DFT results

DFT-PBEsol predicts that a (110) slab of indium arsenide (InAs) (about 9 Å thick) has an a of 4.307 Å, a cell parameter along the b axis of 6.091 Å, a mean NN distance of 2.620 Å and a thickness t measured between outermost atomic centres of 7.025 Å.